Simulation summary

When Pu7SiCl12 (R-3) is calculated with r²SCAN+U, the magnetic moment is 2.00 μB per atom. We ran r²SCAN+rVV10 on ordered K1.5Na0.5NpS3 (C2/m) and found that its electrons per atom (filled shells, K 3p) is 6.0, its band centre from the valence band top (filled shells, K 3p) is -13.17 eV, its electrons per atom (filled shells, Np 6d) is 2.3, its electrons per atom (filled shells, Np 5f) is 3.9, its band centre from the valence band top (filled shells, Np 5f) is -0.69 eV and its electrons per atom (filled shells, S 3p) is 4.8.